Calculated properties

Within r2SCAN meta-GGA, tetragonal LiScO₂ (lithium scandate) (space group I4₁/amd) is found to have a specific heat at constant volume at 298 K of 0.912 kJ/(kg K).
trigonal CaMg₂AsP (space group P3m1) was studied in r2SCAN meta-GGA (remark: without LO-TO splitting), where its highest Γ-point phonon frequency equals 312 1/cm.